AgSn2 intermetallic [Fm-3m], biaxially strained by -1.6% in the (111) plane by DFT-HSE06 => calculated band gap 0.00 eV
calcium aluminum arsenide (Ca3Al2As4) [C2/c], under biaxial strain of +2.4% in the (010) plane, other dimensions fixed by DFT (LDA) => calculated band gap 1.08 eV
cubic InN by DFT-HSE06 => calculated band gap 0.54 eV; vs experimental value: band gap = 0.61 eV (zincblende, direct)
magnesium cadmium mercury telluride (MgCd2HgTe4) [P-42m], P = 1 GPa by r2SCAN+D3(BJ) => calculated band gap 1.19 eV
barium strontium ruthenium oxide (Ba2SrRuO6) [I4/m] by DFT (LDA) (remark: not the ground state) => calculated band gap 0.00 eV
yttrium zirconium arsenide (YZrAs2) [R-3m] by DFT-HSE06 => calculated band gap 0.00 eV
TiNb2Mn3 intermetallic [P4/mmm] by optB88-vdW => calculated band gap 0.00 eV
Hg4ZnSe2Te3 [R3m] by rev-vdW-DF2 => calculated band gap 0.00 eV
Sn3SeTe2 [Immm], at the lattice parameters of Pb3SeTe2 by BLYP (remark: doubtful: the gap is so narrow that the bands may be crossed or inverted) => calculated band gap 0.10 eV
Ca2FeO3 [Immm] by r2SCAN+rVV10 (remark: not the ground state) => calculated band gap 0.71 eV
Ir2AuZn3 intermetallic [P4/mmm] by BEEF-vdW => calculated band gap 0.00 eV
In3Al2AsSb4 [R3m], P = 4.5 GPa by DFT-HSE06 => calculated band gap 0.56 eV